Calculated properties

formula & case & functional & remark & electronic reaction energy [eV] & reaction free energy with each gas at 1 bar (200 °C) [eV] & reaction free energy with each gas at 1 bar (300 °C) [eV] & reaction free energy with each gas at 1 bar (400 °C) [eV] \\
\hline
reaction Mo(PhMe)2(g) + 28 N2O(g) → Mo(s) + 14 CO2(g) + 8 H2(g) + 28 N2(g) & - & rev-vdW-DF2 & this method missed its lab check, putting depositions too far uphill & -63.01 & -79.80 & -82.76 & -85.78 \\
reaction MoF$_{5}$(g) + 13/4 SiH$_{3}$N(CH$_{3}$)$_{2}$(g) → MoSi$_{2}$(s) + 5/4 SiF$_{4}$(g) + 13/4 CH$_{3}$NCH$_{2}$(g) + 13/2 H$_{2}$(g), per MoF$_{5}$ consumed & - & optB88-vdW//rev-vdW-DF2 & this method missed its lab check, putting depositions too far uphill & -2.26 & -6.53 & -7.26 & -8.01 \\
reaction 1/2 [RuCl2(CO)3]2(g) + HCHO(g) → Ru(s) + 4 CO(g) + 2 HCl(g) & - & r²SCAN+rVV10//rev-vdW-DF2 & this method missed its lab check, putting depositions too far uphill & 3.94 & 0.49 & -0.15 & -0.79 \\
reaction Rh(EtCp)(chd)(g) + 13/2 N2H4(g) → Rh(s) + 13 HCN(g) + 15 H2(g) & chd: 1,3-cyclohexadiene & RPBE//rev-vdW-DF2 & this method missed its lab check, putting depositions too far uphill & 13.07 & -4.92 & -7.81 & -10.74 \\